harmonic transition-state theory on RPBE//rev-vdW-DF2 gives the elementary step MoF6* + SiCl3* → MoF5* + SiCl3F* on Si-terminated Mo5Si3(110) (remark: further bonds break past the saddle) a log10 of the forward rate constant in s⁻¹ (200 °C, per site at unit coverages) of -0.6, a log10 of the forward rate constant in s⁻¹ (300 °C, per site at unit coverages) of 1.8, a log10 of the forward rate constant in s⁻¹ (400 °C, per site at unit coverages) of 3.5 and a log10 of the backward rate constant in s⁻¹ (300 °C, per site at unit coverages) of -3.0. RPBE//r2SCAN+rVV10 gives the reaction C5H5* + H* → CpH (ligand's removal by adsorbed hydrogen; following CpH → C5H5* + H*) on adsorbate-free Al(111) (1.10 nm² cell) (remark: not checked against measurements) a reaction energy (to the separated products) of -0.57 eV, a reaction energy (to the adsorbed products, before desorption) of -0.32 eV and a desorption energy of the gaseous product of -0.24 eV. rev-vdW-DF2 predicts that the dissociation of adsorbed Mo(N(CH3)2)4 into adsorbed Mo(N(CH3)2)3 and adsorbed N(CH3)2 on Mo(110) carrying 11.4 Si atoms per nm² (1.75 nm² cell) (remark: the surface itself rearranges; DFT didn't follow the whole path) has a Mo-N distance in the transition state (breaking bond) of 2.02 Å, a magnitude of the transition state's imaginary frequency (rigid slab) of 72 cm-1, a net Bader charge on the adsorbate in the transition state of 0.56 e and a zero-point correction to the forward barrier of -0.02 eV. r2SCAN predicts that an O atom (bonded to 1 In, 1 Ga and 1 Zn at 1.85 to 2.11 Å) in amorphous In-Ga-Zn-O (In:Ga:Zn = 2:3:1) (defect-free, quenched sample 7) (remark: such values missed their lab check; a learned potential made the glass) has a quadrupole coupling C_Q of ¹⁷O of 3.91 MHz and a field-gradient asymmetry η of 0.47. HSE06 gives the (Ca_Hf–H_i) defect complex in monoclinic HfO2 (space group P21/c, #14) (in its lowest form at each charge) (remark: the pair may not be bound; it may have changed its form; not checked against measurements) a change in formation energy at -2% biaxial strain in the (001) plane (charge -3, Fermi level at the valence band top) of 501 meV. transition-state theory on RPBE with r2SCAN+rVV10's prefactor gives a Si adatom on Pt(100) (remark: the same calculation in r2SCAN+rVV10 missed its lab check on barriers) a rate per path of hopping in the easiest direction (25 °C) of 2.3e-12 s⁻¹, a rate per path of hopping in the easiest direction (100 °C) of 2e-07 s⁻¹, a rate per path of hopping in the easiest direction (250 °C) of 0.084 s⁻¹ and a rate per path of hopping in the easiest direction (400 °C) of 110 s⁻¹. RPBE on rescaled r2SCAN geometries predicts that a freestanding 1.18 nm (110) film of HfSi2 (hafnium silicide) (space group Cmcm, #63) (20 atomic layers, both faces Si-terminated and cut 0.38 Å above the next Si layer, 300 K, current along [001]) (remark: not checked against measurements) has a ballistic conductance per width (Fermi level shifted by -0.2 eV) of 5.46 G₀/nm, a ballistic conductance per width (Fermi level shifted by -0.1 eV) of 4.42 G₀/nm, a ballistic conductance per width (Fermi level shifted by +0.1 eV) of 4.98 G₀/nm and a ballistic conductance per width (Fermi level shifted by +0.2 eV) of 4.62 G₀/nm. G0W0@ωB97X-D3(BJ)//ωB97X-D3(BJ) gives gaseous SeOBr (name: bromooxoselenium) (remark: not checked against measurements) a binding energy of occupied level 13 (counted from the highest, with levels of like energy grouped) of 25.2 eV, a binding energy of occupied level 14 (counted from the highest, with levels of like energy grouped) of 30.6 eV and a binding energy of occupied level 15 (counted from the highest, with levels of like energy grouped) of 31.5 eV.